Computed values

According to transition-state theory on ωB97M-V//r2SCAN+rVV10, the reaction O-SiH2(NEt2)* → O-SiH2(NHEt)* + CH2=CH2 (alkene elimination; following O-H* + SiH2(NEt2)2 → O-SiH2(NEt2)* + HNEt2; the grafted Si is bonded to one O of the surface) on amorphous SiO2 with 4.1 OH per nm² (1.45 nm² cell) (remark: not checked against measurements; one patch of a glass that a learned potential made) has a log₁₀ of the first-order rate constant for barrier crossing at 100 °C, in s⁻¹ of -16.0, a log₁₀ of the first-order rate constant for barrier crossing at 200 °C, in s⁻¹ of -9.8, a log₁₀ of the first-order rate constant for barrier crossing at 300 °C, in s⁻¹ of -5.8 and a log₁₀ of the first-order rate constant for barrier crossing at 400 °C, in s⁻¹ of -3.0. According to transition-state theory on ωB97M-V//r2SCAN+rVV10 with a CCSD(T) cluster correction, the reaction SiHCl3(g) + H* → SiHCl2* + HCl(g) (exchange with a surface group; the two bonds swap partners) at a surface Si atom that is rebonded to a step on H-covered Si(001)-2×1 with rebonded SB steps (4.73 nm² cell) (remark: not checked against measurements) has a log10 of the rate constant in s⁻¹ from the adsorbed state at 800 °C of 3.1 and a log10 of the rate constant in s⁻¹ from the adsorbed state at 1000 °C of 4.7.